Computed values

## monoclinic HfO2 [P21/c], vacancy of O next to a vacancy of O, charge -1, spin 1/2, on the O site with 4 Hf at a mean 2.20 Å and the O site with 4 Hf at a mean 2.20 Å, about Ci symmetry, nucleus: Hf with 5 O at 2.05 to 2.25 Å, with the most spin, mean of 2 alike
HSE results
remark: hardly checked against measurements for such a metal; the orbital term is left out, and may be large; the isotropic part lacks core polarization
smallest-magnitude principal value of the ¹⁷⁷Hf hyperfine tensor: 1.02 MHz
¹⁷⁷Hf HFC principal value A_ii (second largest in magnitude): 16.9 MHz
largest-magnitude principal value of the ¹⁷⁷Hf hyperfine tensor: 23.9 MHz